Calculated properties

compound & space group & system & method & relaxed interlayer distance between layers 1 and 2 from the top [Å] & relaxed interlayer distance between layers 2 and 3 from the top [Å] & relaxed interlayer distance between layers 3 and 4 from the top [Å] \\
\hline
Ir & Fm$\bar{3}$m & free-standing (111) slab, 2.22 nm thick,, 10-layer slab & r²SCAN & 2.173 & 2.212 & 2.233 \\
Ag & Fm$\bar{3}$m & free-standing (111) slab, 1.19 nm thick,, 5-layer slab & r²SCAN & 2.354 & 2.348 & 2.348 \\